Computed values

Compound; Case; Functional; Remark; Result
freestanding (011)-oriented ZrO₂ thin film 8 cation layers thick, cut from the ferroelectric orthorhombic Pca2_1 phase; polar axis c, with 1 × (O²⁻ added on the positive face and O²⁻ taken off on the negative face) per 38 Å² cell; r2SCAN+rVV10; "not checked against measurements; it may have no barrier to the lower form; only metastable"; "spacing between cation layers 1 and 2 (counted from the polarization's positive face) 1.869 Å; spacing between cation layers 2 and 3 (counted from the polarization's positive face) 1.703 Å; spacing between cation layers 3 and 4 (counted from the polarization's positive face) 1.710 Å; spacing between cation layers 4 and 5 (counted from the polarization's positive face) 1.725 Å; spacing between cation layers 5 and 6 (counted from the polarization's positive face) 1.812 Å; spacing between cation layers 6 and 7 (counted from the polarization's positive face) 1.802 Å"
a free-standing (-111) film of 5 cation layers cut from monoclinic (P21/c) Hf0.5Zr0.5O2; Hf and Zr in alternate planes, with 1 × (O replaced by 2 Cl) on each face per 44 Å² cell; r2SCAN+rVV10; not checked against measurements; "spacing between cation layers 1 and 2 (counted from the face with the higher vacuum level) 3.133 Å; spacing between cation layers 2 and 3 (counted from the face with the higher vacuum level) 3.156 Å; spacing between cation layers 3 and 4 (counted from the face with the higher vacuum level) 3.155 Å; spacing between cation layers 4 and 5 (counted from the face with the higher vacuum level) 3.126 Å"
a free-standing (010) film of 6 cation layers cut from monoclinic (P21/c) HfO2; with 2 HCl taken up on each face per 26 Å² cell; r2SCAN+rVV10; not checked against measurements; "spacing between cation layers 1 and 2 (counted from the surface, mean of both faces) 2.584 Å; spacing between cation layers 2 and 3 (counted from the surface, mean of both faces) 2.599 Å; spacing between cation layers 3 and 4 (counted from the surface, mean of both faces) 2.590 Å"
free-standing wz-GaN(112̄0) (bulk space group P6_3mc, thickness of 10 cation layers); uncapped, biaxial strain: +2%; r2SCAN+rVV10; not checked against measurements; "spacing between cation layers 1 and 2 (counted from the surface, mean of both faces) 1.293 Å; spacing between cation layers 2 and 3 (counted from the surface, mean of both faces) 1.645 Å; spacing between cation layers 3 and 4 (counted from the surface, mean of both faces) 1.554 Å; spacing between cation layers 4 and 5 (counted from the surface, mean of both faces) 1.579 Å; spacing between cation layers 5 and 6 (counted from the surface, mean of both faces) 1.571 Å"